- BaTeS₃ (space group Pnma, #62), cobalt substituting for tellurium (Co(Te)): r²SCAN+rVV10 with HSE06 band edges E_ZPL (electron capture, initial charge 0) 1.50 eV, Franck–Condon shift for electron capture at charge 0 0.59 eV, average vibrational quantum for electron capture by a centre of charge 0 30 meV, classical electron capture barrier for charge state 0 0.35 eV, PL band maximum ħω_max for radiative capture of a CBM electron in charge state 0 0.91 eV, emission FWHM at 300 K for electron capture in charge state 0 0.43 eV
- HfNiAl (space group P-62m, #189), Al/Ni site exchange, charge: 0: r2SCAN meta-GGA antisite pair formation energy (nearby sites) 1.50 eV
- TiNbFe₄(110) surface (space group F-43m, #216), top layer a half layer of Fe, then TiNbFe₂: r2SCAN meta-GGA directionally averaged tensile surface stress 1.6 N/m
- HfO2 (space group Pca21), vacancy of O next to interstitial H: r2SCAN meta-GGA (remark: the atom fills the vacancy) (+3/+1) charge transition level above the VBM 1.57 eV, (+1/−1) charge transition level above the VBM 4.25 eV
- HfCo6Ge6 (space group P6/mmm), (0001) surface, ending in half a plane of Ge over Ge: r2SCAN meta-GGA outward relaxation of surface Ge atoms relative to the slab center -0.18 angstrom
- wurtzite ZnO (space group P63mc), Ga on Zn's site next to a vacancy of Zn: r2SCAN meta-GGA (+1/0) charge transition level above the VBM -0.14 eV, (0/−1) charge transition level above the VBM 0.27 eV
- In2S3 (space group P-3m1): HSE06 hybrid DFT calculated 1L band gap 1.91 eV
- Ca₅MgIn₄(001) surface (space group P4/mmm, #123), top layer Ca, then In, Ca, In, Ca and In: r2SCAN meta-GGA electron work function 2.81 eV